Simulation summary

an orthorhombic intermetallic CaYRhGa(010) slab (Amm2, No. 38) (8.1-Å-thick slab) was studied in DFT-HSE06 (remark: doubtful: it includes the strain energy of another functional's geometry), where its surface energy equals 0.88 J/m2.